At the r²SCAN+rVV10 level, polar orthorhombic (Pca21) ZrO2 with uncompensated vacancies on 3.12% of the O sites ((111) film at 0% biaxial strain, Zr32O62 cell) shows an average Z*_Born(Zr) of 5.29 e and an average Z*_Born(O) of -2.73 e.